Computed values

ZnMgCsBO<sub>3</sub>Br<sub>2</sub> [R3] by SevenNet-l3i5 (machine-learned potential) -> G<sub>VRH</sub> 10.52 GPa, aggregate Young's modulus Y (VRH) 27.70 GPa, single-crystal elastic constant C11 66.14 GPa, single-crystal elastic constant C12 26.12 GPa, single-crystal elastic constant C13 13.75 GPa, single-crystal elastic constant C33 23.26 GPa
ordered W<sub>0.375</sub>Mo<sub>0.625</sub> [P-4m2] by EAM (force field) -> G<sub>VRH</sub> 135.2 GPa, aggregate Young's modulus Y (VRH) 352.2 GPa, single-crystal elastic constant C11 476.0 GPa, single-crystal elastic constant C12 219.4 GPa, single-crystal elastic constant C13 200.0 GPa, single-crystal elastic constant C33 489.4 GPa
Ba2TiTaO6 [Fm-3m] by MACE-MPA-0 (machine-learned potential) -> G<sub>VRH</sub> 86.86 GPa, aggregate Young's modulus Y (VRH) 219.2 GPa, single-crystal elastic constant C11 261.1 GPa, single-crystal elastic constant C12 99.72 GPa, single-crystal elastic constant C44 91.24 GPa, Poisson's ratio ν<sub>H</sub> in the Hill approximation 0.262
SrAl2Sb2 [R-3m] by PET-OMat-S (machine-learned potential) -> G<sub>VRH</sub> 26.27 GPa, aggregate Young's modulus Y (VRH) 65.25 GPa, single-crystal elastic constant C11 84.66 GPa, single-crystal elastic constant C12 21.71 GPa, single-crystal elastic constant C13 25.66 GPa, single-crystal elastic constant C33 65.25 GPa
VTi<sub>3</sub>C<sub>2</sub>N<sub>2</sub> [P4mm] by PET-OMAD-S (machine-learned potential) -> G<sub>VRH</sub> 175.4 GPa, aggregate Young's modulus Y (VRH) 431.8 GPa, single-crystal elastic constant C11 506.9 GPa, single-crystal elastic constant C12 199.4 GPa, single-crystal elastic constant C13 114.5 GPa, single-crystal elastic constant C33 538.7 GPa
Ga<sub>4</sub>In<sub>3</sub>As<sub>7</sub> [R3m] by PET-OMat-S+D3(BJ) (machine-learned potential) -> G<sub>VRH</sub> 29.12 GPa, aggregate Young's modulus Y (VRH) 75.11 GPa, single-crystal elastic constant C11 102.7 GPa, single-crystal elastic constant C12 39.52 GPa, single-crystal elastic constant C13 33.13 GPa, single-crystal elastic constant C33 118.7 GPa
InLiC [F-43m] by PET-OMat-S+D3(BJ) (machine-learned potential) -> G<sub>VRH</sub> 69.40 GPa, aggregate Young's modulus Y (VRH) 166.0 GPa, single-crystal elastic constant C11 218.5 GPa, single-crystal elastic constant C12 27.12 GPa, single-crystal elastic constant C44 55.84 GPa, Poisson's ratio ν<sub>H</sub> in the Hill approximation 0.196
Cu2HfSe3 [C2/m] by PET-OMat-S (machine-learned potential) -> G<sub>VRH</sub> 22.59 GPa, aggregate Young's modulus Y (VRH) 58.48 GPa, Poisson's ratio ν<sub>H</sub> in the Hill approximation 0.294, isotropic aggregate V<sub>P</sub> 3.310 km s⁻¹, polycrystalline shear wave velocity 1.787 km s⁻¹, θ<sub>D</sub> from the mean sound velocity 214.5 K
NbCrBa<sub>2</sub>O<sub>6</sub> [Fm-3m] by DFT-PBEsol (remark: not the ground state) -> G<sub>VRH</sub> 107.2 GPa, aggregate Young's modulus Y (VRH) 266.8 GPa, single-crystal elastic constant C11 316.7 GPa, single-crystal elastic constant C12 102.5 GPa, single-crystal elastic constant C44 107.3 GPa, highest spin magnetic moment among all atomic sites 2.389 Bohr magnetons
ordered Ba<sub>0.5</sub>Sr<sub>0.5</sub>Au<sub>2</sub>AgZn<sub>2</sub> [C2/m] by PET-OMat-S (machine-learned potential) -> G<sub>VRH</sub> 19.50 GPa, aggregate Young's modulus Y (VRH) 52.66 GPa, highest zone-center phonon frequency of the computed cell 167.0 cm^-1, energy of mixing ΔE<sub>mix</sub> (reference states: SrAu<sub>2</sub>AgZn<sub>2</sub> and BaAu<sub>2</sub>AgZn<sub>2</sub>, both in space group P-3m1) 3.822 meV atom⁻¹, Poisson's ratio ν<sub>H</sub> in the Hill approximation 0.350, isotropic aggregate V<sub>P</sub> 3.009 km s⁻¹
AlNiPtTi [F-43m] by PET-OMat-S (machine-learned potential) -> G<sub>VRH</sub> 14.02 GPa, aggregate Young's modulus Y (VRH) 40.98 GPa, single-crystal elastic constant C11 177.3 GPa, single-crystal elastic constant C12 173.2 GPa, single-crystal elastic constant C44 37.32 GPa, Poisson's ratio ν<sub>H</sub> in the Hill approximation 0.461
Au<sub>2</sub>VZr<sub>5</sub> [P-4m2] by PET-OMat-S (machine-learned potential) (remark: not the ground state) -> G<sub>VRH</sub> 54.68 GPa, aggregate Young's modulus Y (VRH) 141.4 GPa, highest zone-center phonon frequency of the computed cell 240.6 cm^-1, energy of mixing ΔE<sub>mix</sub> (reference states: V<sub>3</sub>Au and Zr<sub>3</sub>Au, both in space group Pm-3n) 40.23 meV atom⁻¹, Poisson's ratio ν<sub>H</sub> in the Hill approximation 0.293, isotropic aggregate V<sub>P</sub> 4.480 km s⁻¹